DFT results

ordered PtSi0.5Ge0.5 (Pmc21, No. 26), +1.5% uniaxial strain along [100], other dimensions held
functional: TPSS
density of states within about 0.2 eV of the Fermi level: 0.247 states/eV per atom

SrGe2Si2 (P-3m1, No. 164)
functional: DFT-r2SCAN
density of states within about 0.2 eV of the Fermi level: 0.219 states/eV per atom
shear modulus (Hill average): 32.61 GPa
Young's modulus (Hill average): 80.95 GPa
elastic constant C11: 92.56 GPa
elastic constant C12: 43.87 GPa
elastic constant C13: 29.87 GPa

Mn3Ni3Sn2 (Amm2, No. 38)
functional: vdW-DF-C09
density of states within about 0.2 eV of the Fermi level: 0.900 states/eV per atom
spin polarisation near the Fermi level: -6.94 %
largest spin moment on one atom: 2.188 μB

Pb2GeGa5 (P3m1, No. 156), on the lattice of Sn2GeGa5
functional: DFT-r2SCAN
remark: doubtful
density of states within about 0.2 eV of the Fermi level: 0.352 states/eV per atom

Cr3TaCN3 (P3m1, No. 156), +1.6% uniaxial strain along [0001], other dimensions held
functional: DFT-PBEsol
density of states within about 0.2 eV of the Fermi level: 0.423 states/eV per atom
energy relative to the unstrained cell: 5.631 meV/atom
uniaxial stress, positive in tension: 12.67 GPa

Sb2RuAlO6 (C2/m, No. 12), at 12 GPa
functional: DFT-PBE
density of states within about 0.2 eV of the Fermi level: 0.325 states/eV per atom
spin polarisation near the Fermi level: -17.32 %

EuScAl8 (C2/m, No. 12), -0.75% uniaxial strain along [010]
functional: DFT (LDA)
density of states within about 0.2 eV of the Fermi level: 0.530 states/eV per atom
spin polarisation near the Fermi level: 15.20 %
largest spin moment on one atom: 6.514 μB
energy relative to the unstrained cell: 0.165 meV/atom
uniaxial stress, positive in tension: -0.359 GPa

Ru2MoGe2Si4 (Cm, No. 8)
functional: LDA (VWN)
density of states within about 0.2 eV of the Fermi level: 0.366 states/eV per atom

TaNb2P3 (I4/mmm, No. 139)
functional: LAK
density of states within about 0.2 eV of the Fermi level: 0.722 states/eV per atom

L12 NbRu3 (Pm-3m, No. 221)
functional: DFT-r2SCAN
density of states within about 0.2 eV of the Fermi level: 1.059 states/eV per atom
mean Fermi velocity: 5.127 10⁵ m/s
shear modulus (Hill average): 134.3 GPa
Young's modulus (Hill average): 348.2 GPa
elastic constant C11: 402.1 GPa
elastic constant C12: 226.7 GPa

Li2Ga2S3Te, two-dimensional crystal
functional: DFT-PBE
remark: doubtful
density of states within about 0.2 eV of the Fermi level: 0.357 states/eV per atom

SbFeCTe (Pmn21, No. 31)
functional: revPBE
density of states within about 0.2 eV of the Fermi level: 0.670 states/eV per atom
largest spin moment on one atom: 2.229 μB

AgGaSeTe (P3m1, No. 156)
functional: PBE+D3(BJ)
density of states within about 0.2 eV of the Fermi level: 0.431 states/eV per atom

Co2AgCu3 (Pm, No. 6), on the lattice of Pt2AgCu3
functional: DFT (LDA)
density of states within about 0.2 eV of the Fermi level: 1.021 states/eV per atom
spin polarisation near the Fermi level: -64.01 %
largest spin moment on one atom: 1.634 μB

LiZr2NiIn (Cmmm)
functional: LAK
density of states within about 0.2 eV of the Fermi level: 0.722 states/eV per atom

CdGeAs4P2 (P-6m2, No. 187)
functional: DFT-PBEsol
density of states within about 0.2 eV of the Fermi level: 0.338 states/eV per atom